{"compound": "ferroselite (FeSe₂)", "system": "neutral interstitial iron (Feᵢ), 24 atoms/cell", "method": "DFT (PBE)", "remark": "doubtful", "maximum atomic displacement in the host lattice [Å]": 0.193}
{"compound": "LiAlF4", "space_group": "P-43m", "system": "(110) surface, 5.9 Å film", "method": "vdW-DF-cx", "surface energy γ [J/m^2]": 0.50}
{"compound": "MoS₂Se₂W", "space_group": "Cm", "system": "atomically thin sheet, 1 layer thick", "method": "MS2", "conduction band minimum below the vacuum level [eV]": 3.97}
{"compound": "Al₂Ga₂O₈Si", "space_group": "Cm", "system": "mercury replacing aluminum (HgAl) (6-fold site), 1/4 substitution", "method": "DFT (PBE)", "substitution energy [eV]": 8.81}